{"formula": "T1-phase NaNbO3", "sg": "Cmcm", "xc": "PBEsol", "energy difference ΔE with respect to the Pm-3m phase [meV atom⁻¹]": -17.02}
{"formula": "GaAl2AsSb2", "sg": "P3m1", "xc": "r²SCAN", "calculated smallest direct gap [eV]": 0.619}
{"formula": "CuCr2S2Te2", "sg": "Cm", "xc": "HSE06", "net spin moment [μ_B/atom]": 0.80}
{"formula": "Ge2Sb2Se2Te3", "sg": "Cm", "case": "+1.5% [100] uniaxial strain", "xc": "PET-OMat-S (machine-learned potential)", "E_strain [meV atom⁻¹]": 0.780, "applied uniaxial stress (σ > 0 for tension) [GPa]": 0.516}
{"formula": "CoPd", "sg": "P-6m2", "case": "+1.5% strain along the [0001] axis, no transverse cell relaxation", "xc": "r²SCAN", "net spin moment [μ_B/atom]": 1.16, "observed": "unstrained CoPd (phase not stated): saturation moment per atom = 1.16 μB"}
{"formula": "W2SeTe3", "sg": "P-3m1", "xc": "PBE+D3(BJ)", "calculated bandgap energy [eV]": 0.52}
{"formula": "Sn3Ge3N8", "sg": "Pm", "case": "(001)-plane biaxial strain: -2.25%", "xc": "mBJ", "effective mass of electrons [m₀]": 0.26}
{"formula": "PtNiGeSi", "sg": "Pm", "case": "+3% equibiaxial strain in (100), other strain components zero", "xc": "PBEsol", "average nearest-neighbour interatomic distance [Å]": 2.385, "shortest Ge–X distance (X in the first shell) [Å]": 2.428, "maximum first-shell bond length around germanium [Å]": 2.963}
{"formula": "ZrGeSi2O8", "sg": "C2", "case": "(100)-plane biaxial strain: -4.5%", "xc": "PBE", "calculated bandgap energy [eV]": 4.49}
{"formula": "PbSiS3", "sg": "R3c", "case": "-1% [0001] uniaxial strain", "xc": "WC", "E_strain [meV atom⁻¹]": 0.130, "applied uniaxial stress (σ > 0 for tension) [GPa]": -0.109}
{"formula": "Cr3AlB4", "sg": "Pmmm", "xc": "PBEsol", "heat of formation [eV per atom]": -0.49}
{"formula": "MnZnS2", "sg": "Cm", "case": "+1.5% equibiaxial strain in (001), other strain components zero", "xc": "PBEsol", "direction-averaged hole mass mh (harmonic mean) [m₀]": 1.317, "highest spin magnetic moment among all atomic sites [Bohr magnetons]": 4.044, "E_strain [meV atom⁻¹]": 3.679, "mean in-plane stress (negative in compression) [GPa]": 2.098}